single F-for-O substitution in an amorphous oxide with cation composition In:Ga:Zn = 2:2:1, site: O, original coordination: 2 Zn (1.98, 1.99 Å) + 2 In (2.13, 2.33 Å), Fermi level: CBM, reference states: ½F2 and ½O2 | DFT (r2SCAN) (remark: a learned potential made the glass; not checked against measurements; one site in one model) | charged-state formation energy (q = +1) -1.20 eV
aluminum [Fm-3m, cubic], coherent twin interface on the (111) plane, εxx = εyy = −2%, with x and y in the plane | RPBE on r2SCAN geometries (remark: not checked against measurements) | fault energy per unit area 48.2 mJ/m²
Ru(0001) with O adatoms occupying 25% of the hcp hollow sites in a (2×2) array, tetrakis(dimethylamido)hafnium adsorbed, in-plane cell area 1.01 nm² | RPBE//r2SCAN+rVV10 (remark: not checked against measurements; crowded by its periodic images) | molecular E_ads, negative for exothermic adsorption 0.80 eV
4H-silicon carbide, point defect Ga_Si, 4H polytype, charge 0, spin 1/2, on the hexagonal site of Si, about C1 symmetry, nucleus: C with 3 Si at 1.85 to 1.87 Å and 1 Ga at 2.01 Å, 3.26 Å from the atom with the most spin | hybrid DFT (HSE06) | ¹³C hyperfine A-tensor eigenvalue closest to zero -2.96 MHz | middle principal component of the carbon-13 HFC tensor (ordered by magnitude) -3.14 MHz | largest-magnitude principal value of the ¹³C hyperfine tensor 37.3 MHz | core-polarization contribution to the ¹³C isotropic hyperfine coupling constant -15.6 MHz